Simulation summary

Compound, Symmetry, Theory, Shear modulus [GPa], Young's modulus [GPa]
Zr4N3, "C2/m, No. 12", DFT (r2SCAN), 110.9, 283
ZnSb2O5, "Pbca, No. 61", DFT (r2SCAN), 33, 89
Sr2Ti6O13, "C2/m, No. 12", DFT (r2SCAN), 64, 167
EuScGe, "I4/mmm, No. 139", DFT (r2SCAN), 37.8, 91